PBEsol on r²SCAN+rVV10 geometries gives TiO2 in the anatase structure with Ti-site substitution of 2 Zr per 8 f.u. (one SQS realization, zero-stress geometry, s.g. P-1, axes in the parent anatase setting with a ≤ b) (remark: not checked against measurements) a mean Born effective charge of O along a of -3.13 e, a mean Born effective charge of O along b of -3.11 e and a mean Born effective charge of O along c of -2.73 e.
PBEsol on r²SCAN+rVV10 geometries gives RP-phase Sr2TiO4 ((001) film at -3% biaxial strain, space group Cmce, the ideal Ruddlesden-Popper cell's axes a ≤ b) (remark: not checked against measurements) a mean Born effective charge of O along a of -3.04 e, a mean Born effective charge of O along b of -3.04 e and a mean Born effective charge of O along c of -2.54 e.
PBEsol on r²SCAN+rVV10 geometries gives the perovskite compound SrTiO3 (biaxially strained (111) film, ε = -2%, space group P-1, pseudo-cubic frame with a ≤ b ≤ c) (remark: not checked against measurements) a mean Born effective charge of O along a of -3.26 e, a mean Born effective charge of O along b of -3.27 e and a mean Born effective charge of O along c of -3.27 e.
PBEsol on r²SCAN+rVV10 geometries predicts that rock-salt-structured MgO with Mg-site Be substitution (4 in 16 f.u.) ((111)-oriented film, 0% biaxial epitaxial strain, one SQS supercell, P1 symmetry, apc ≤ bpc ≤ cpc) (remark: not checked against measurements; for one orientation of the dopants) has a mean Born effective charge of O along a of -1.94 e, a mean Born effective charge of O along b of -1.95 e and a mean Born effective charge of O along c of -1.94 e.
PBEsol on r²SCAN+rVV10 geometries gives In-doped, O-deficient anatase TiO2 (2 In_Ti + 1 V_O in 24 f.u.) (stress-free Pmm2 phase, lowest-energy configuration sampled, parent anatase axes ordered a ≤ b) (remark: not checked against measurements) a mean Born effective charge of O along a of -3.16 e, a mean Born effective charge of O along b of -3.00 e and a mean Born effective charge of O along c of -2.77 e.
PBEsol on r²SCAN+rVV10 geometries gives the perovskite compound CaTiO3 ((001) film at +3% biaxial strain, space group Pmn21, pseudocubic axes a ≤ b) (remark: not checked against measurements) a mean Born effective charge of O along a of -2.76 e, a mean Born effective charge of O along b of -2.76 e and a mean Born effective charge of O along c of -3.05 e.
PBEsol on r²SCAN+rVV10 geometries predicts that the perovskite compound SrSnO3 ((001) epilayer with -3% biaxial strain, sp. gr. I4/mcm, pseudocubic a ≤ b) (remark: not checked against measurements) has a mean Born effective charge of O along a of -2.21 e, a mean Born effective charge of O along b of -2.21 e and a mean Born effective charge of O along c of -2.38 e.
PBEsol on r²SCAN+rVV10 geometries predicts that the perovskite compound CaHfO3 ((001) epilayer with -2% biaxial strain, sp. gr. P21/m, pseudocubic a ≤ b) (remark: not checked against measurements) has a mean Born effective charge of O along a of -2.71 e, a mean Born effective charge of O along b of -2.63 e and a mean Born effective charge of O along c of -2.68 e.
PBEsol on r²SCAN+rVV10 geometries predicts that rutile TiO2 with 2 Sc for Ti and 2 interstitial Li in 8 formula units (lowest arrangement found, stress-free, space group C2, the ideal rutile cell's axes a ≤ b) (remark: not checked against measurements) has a mean Born effective charge of O along a of -2.61 e, a mean Born effective charge of O along b of -2.74 e, a mean Born effective charge of O along c of -3.15 e, a mean Born effective charge of Li along a of 1.09 e, a mean Born effective charge of Li along b of 1.09 e and a mean Born effective charge of Li along c of 0.94 e.
PBEsol on r²SCAN+rVV10 geometries gives RP-phase Ba3Hf2O7 ((001) epilayer, biaxial strain +2%, SG I4/mmm, ideal R-P axes, a ≤ b) (remark: not checked against measurements; functionals give different space groups) a mean Born effective charge of O along a of -2.73 e, a mean Born effective charge of O along b of -2.73 e and a mean Born effective charge of O along c of -2.84 e.
PBEsol on r²SCAN+rVV10 geometries predicts that rutile-phase TiO2 with 7 substitutional Sn on the Ti sublattice per 8-formula-unit supercell (one quasi-random cell, stress-free, space group Immm, the ideal rutile cell's axes a ≤ b) (remark: not checked against measurements) has a mean Born effective charge of O along a of -2.19 e, a mean Born effective charge of O along b of -2.19 e and a mean Born effective charge of O along c of -2.45 e.
PBEsol on r²SCAN+rVV10 geometries gives perovskite SrTiO3 with 1 Mg for Ti and 2 Nb for Ti in 4 formula units (lowest arrangement found, stress-free, space group P1, pseudocubic axes a ≤ b ≤ c) (remark: not checked against measurements) a mean Born effective charge of O along a of -2.78 e, a mean Born effective charge of O along b of -2.76 e and a mean Born effective charge of O along c of -2.77 e.
PBEsol on r²SCAN+rVV10 geometries predicts that a TiO2/HfO2 superlattice (rutile phase, (100) stacking) (2 and 1 cation planes in turn, stress-free, space group Pnn2, the ideal rutile cell's axes) (remark: not checked against measurements; the rutile cell can't hold a distortion that may lower it) has a mean Born effective charge of O along a of -2.95 e, a mean Born effective charge of O along b of -2.96 e and a mean Born effective charge of O along c of -3.27 e.
PBEsol on r²SCAN+rVV10 geometries gives perovskite LaErO3 (stress-free, space group Pnma, pseudocubic axes a ≤ b ≤ c) (remark: not checked against measurements) a mean Born effective charge of O along a of -2.74 e, a mean Born effective charge of O along b of -2.74 e and a mean Born effective charge of O along c of -2.54 e.
PBEsol on r²SCAN+rVV10 geometries gives TiO2 in the anatase structure with Ti-site substitution of 1 Sn per 8 f.u. ((101) film at +2% biaxial strain, space group Cm, the ideal anatase cell's axes) (remark: not checked against measurements) a mean Born effective charge of O along a of -3.13 e, a mean Born effective charge of O along b of -2.97 e and a mean Born effective charge of O along c of -2.70 e.
PBEsol on r²SCAN+rVV10 geometries gives rutile TiO2 with 1 Mg for Ti and 1 O vacancy in 8 formula units (lowest arrangement found, (101) film clamped to the lattice of IrO2, space group P1, the ideal rutile cell's axes) (remark: not checked against measurements; for one orientation of the dopants) a mean Born effective charge of O along a of -2.82 e, a mean Born effective charge of O along b of -2.71 e and a mean Born effective charge of O along c of -3.16 e.